1. Co₈PtRh₂ (C2/m): r2SCAN resistivity times mean free path along worst axis 10.2 ×10⁻¹⁶ Ω m², spin polarisation of current 34 %
2. BK₃P₂ (C2/c): HSE06 calculated least direct gap 2.59 eV, calculated band gap with spin-orbit coupling 2.41 eV
3. Cs₂F₅NaOU (I4mm): r2SCAN+U distance to the next valence band of its spin 0.25 eV, distance to the valence top of the other spin 2.63 eV
4. Cl₈HgMn₄ (C2/m): r2SCAN+U sizes of spin moments (with spin-orbit coupling, Mn) 4.50 μB
5. AlNiRuZn (Pmmm): r2SCAN field gradient Vzz (Al) 1.89 ×10²¹ V/m², field gradient's asymmetry (Al) 0.69, quadrupole coupling size (Al) 6.70 MHz, highest NQR line (Al) 1.87 MHz
6. CuGePd₂ (Cmcm): r2SCAN absorption of a small sphere in water (400 to 700 nm) 20 μm²/μm³, absorption of a small sphere in water (700 to 1350 nm) 6.3 μm²/μm³
7. Ag₃BiSe₆Y₂ (C2/m): r2SCAN shifted to the HSE06 gap with spin–orbit coupling refractive index at long wavelengths 3.31, electronic permittivity 11.0, refractive index at 589 nm 4.30, birefringence at long wavelengths 0.198, birefringence at 589 nm 0.308, onset of direct absorption at 1 per μm 1.65 eV
8. kyanite (Al₂O₅Si): r2SCAN elastic constant (C44) 129 GPa, elastic constant (C55) 173 GPa, elastic constant (C66) 99.0 GPa, elastic constant (C14) 12.7 GPa, elastic constant (C15) -23.4 GPa, elastic constant (C16) -8.5 GPa